With DFT-r2SCAN, we obtain for Cu$_{4}$Ge$_{4}$Yb$_{3}$ (No. 71) an E$_{form}$ of -0.55 eV per atom.
Calculations on AgIn$_{3}$La$_{3}$ (No. 12) with DFT-r2SCAN yield an E$_{form}$ of -0.58 eV per atom.